DFT results

rubidium calcium yttrium telluride Rb3CaY3Te7 in P3m1, No. 156, species: Te, start: crystal
functional: BEEF-vdW
remark: the crystal is unstable
energy to give off solid Te: 2.64 eV per Te atom

HfIn2GeTe6 in P21/m, No. 11
functional: r2SCAN+rVV10
formation energy: -0.48 eV/atom

Ca5Bi3 intermetallic in P63/mcm, No. 193
functional: HSE06
calculated band gap: 0.00 eV

Cu3AuTe2 in I4132
functional: r2SCAN+rVV10
net magnetic moment: 0.00 μB/atom

copper nickel oxide Cu2Ni2O5 in C2/m, No. 12
functional: r2SCAN+U
calculated least direct gap: 0.41 eV

LaRhO3 in Pnma
functional: r2SCAN+rVV10
density: 7.75 g/cm³
energy above competing phases: -75 meV/atom
cohesive energy: 6.17 eV/atom
experimental value: density 7.866 g/cm³ (perovskite, from unit-cell volume)

NaCdInBi2 intermetallic in P2/m, No. 10
functional: r2SCAN with spin-orbit coupling
inversion energy by r2SCAN (negative if inverted): -0.88 eV

Co4Si3 in P21/m
functional: r2SCAN
density: 7.27 g/cm³
energy above competing phases: 49 meV/atom
cohesive energy: 5.06 eV/atom
states at Fermi level: 0.27 per eV per atom